Simulation summary

According to r²SCAN+rVV10, MoOCl4 adsorbed on a full inhibitor layer of bis(dimethylamino)dimethylsilane (bound by SiMe2(NMe2)2 + H* → SiC4H12N* + C2H7N; 2.1 per nm²) on amorphous SiO2 surface bearing 4.1 OH groups per nm² (surface cell area 1.45 nm²) (remark: one patch of a glass that a learned potential made; the adsorbed precursor is ionized, so this holds only at about one per cell; the slab has a lower form) has a shortest distance from the molecule's O to the surface's Si of 3.15 Å, a height of the precursor's Mo above the undisturbed layer's top heavy atom of 0.5 Å and a net Bader charge of the adsorbed molecule of -0.51 e.